DFT results

yttrium chloride in No. 176 | rSCAN | computed smallest direct gap 4.564 eV
MgZn2S3 in No. 44 | HSE06@PBE | computed smallest direct gap 3.695 eV